DFT results

Task: estimate the SCAN result for the (100) surface of Ga3P2As (I-4m2) (5.8 Å film).
Answer: electron affinity χ 4.97 eV

Q: What does MS2 give for a (110)-cut slab of NiZn (approximately 8 Å thick, with Hg on the outermost Zn sites)?
A: The electron work function is 4.62 eV.

Q: What does DFT-PBEsol give for a neutral Li interstitial in NaFeO2 (P41212) (32-atom cell) (remark: doubtful)?
A: The calculated widest gap in the density of states around E$_F$ is 1.337 eV.

Task: estimate the rev-vdW-DF2 result for an atomically thin sheet of orthorhombic SiMoN$_2$H$_4$ (Amm2, orthorhombic) (1L).
Answer: height difference Δz between the highest and lowest atoms 3.205 Å, lattice parameter a 3.168 Å and lattice parameter b 6.053 Å

Q: What does DFT-r2SCAN give for orthorhombic LaPt$_5$ (Cmmm, orthorhombic)?
A: The mean density of states in a window of roughly ±0.4 eV centred on E$_F$ is 0.619 states/eV per atom.

Task: estimate the PET-OMat-S (machine-learned potential) result for the neutral point defect v$_{\mathrm{S}}$ (site 3 of 4) in orthorhombic VW$_2$NbS$_8$ (Pmm2, orthorhombic) (relative to the pure elements, supercell of 24 atoms) (remark: doubtful: it includes the strain energy of another functional's geometry).
Answer: formation energy E$_f$ 3.09 eV

Q: What does DFT-PBEsol give for C14 Laves phase CaLi$_2$ (P6$_3$/mmc, hexagonal)?
A: The calculated bandgap is 0.00 eV.

Task: estimate the DFT-PBEsol result for the (110) surface of MnFe2Si (Fm-3m) (5.8 Å film) (remark: doubtful).
Answer: electron work function 4.73 eV

Task: estimate the DFT-PBEsol result for B2 YCu.
Answer: mean density of states in a window of roughly ±0.2 eV centred on E$_F$ 0.599 states/eV per atom and average Fermi velocity 5.696 10⁵ m/s

Task: estimate the DFT (LDA) result for the neutral point defect Pt$_{\mathrm{Si}}$ in hexagonal Mg$_2$PtSi (P6$_3$/mmc, hexagonal) (calculated in a cell of 32 atoms).
Answer: mean outward NN displacement Δr around the defect 0.206 Å and greatest distance moved by any host atom 0.206 Å

Task: estimate the SevenNet-l3i5 (machine-learned potential) result for the neutral point defect Se$_{\mathrm{S}}$ (site 1 of 4) in trigonal ordered SnSSe$_{0.5}$Te$_{0.5}$ (P3m1, trigonal) (relative to the pure elements, supercell of 36 atoms) (remark: doubtful: it includes the strain energy of another functional's geometry).
Answer: formation energy E$_f$ 0.08 eV

Task: estimate the DFT-r2SCAN result for Ru2TaNbO8 (Immm).
Answer: calculated bandgap 0.00 eV